DFT results

TiFe (space group Pm-3m), +2.4% biaxial strain in the (001) plane by EAM (force field) (remark: without LO-TO splitting) => highest optical phonon frequency at Γ 264 cm-1
iron diarsenide (space group Pnnm) by vdW-DF (remark: without LO-TO splitting) => highest optical phonon frequency at Γ 294 cm-1
Al6P5N (space group P31m) by DFT (PBE) (remark: without LO-TO splitting) => highest optical phonon frequency at Γ 577 cm-1
GeTa (space group F-43m) by DFT (PBEsol) (remark: without LO-TO splitting) => highest optical phonon frequency at Γ 244 cm-1
Al$_3$Cd (space group P-6m2) by DFT (PBEsol) (remark: without LO-TO splitting) => highest optical phonon frequency at Γ 306 cm-1
InGaO3 (space group R3c), +4.5% uniaxial strain along [0001], other dimensions held by DFT (PBEsol) (remark: without LO-TO splitting) => highest optical phonon frequency at Γ 594 cm-1
CsNb$_2$O$_7$Sc (space group P4/mmm) by MACE-MPA-0 (machine-learned potential) (remark: without LO-TO splitting) => highest optical phonon frequency at Γ 868 cm-1
Si3CSn2 (space group P3m1) by PET-OMat-S (machine-learned potential) (remark: without LO-TO splitting) => highest optical phonon frequency at Γ 681 cm-1
MgZnPI, sheet, +1% uniaxial strain in its plane, at right angles to a shortest lattice vector by DFT (LDA) (remark: without LO-TO splitting) => highest optical phonon frequency at Γ 436 cm-1
LiFeN (space group P63mc), +0.75% uniaxial strain along [0001] by MACE-MPA-0 (machine-learned potential) (remark: doubtful: it relaxed to a cell whose proportions differ from the given one's by over 8%; without LO-TO splitting) => highest optical phonon frequency at Γ 433 cm-1
InSn (space group P6$_3$/mmc), biaxial ε$_∥$ = +0.5%, (11-20) plane by DFT (PBEsol) (remark: without LO-TO splitting) => highest optical phonon frequency at Γ 126 cm-1
Al4P2AsSb (space group Pmm2), -3% biaxial strain in the (010) plane, other dimensions held by DFT (PBEsol) (remark: without LO-TO splitting) => highest optical phonon frequency at Γ 441 cm-1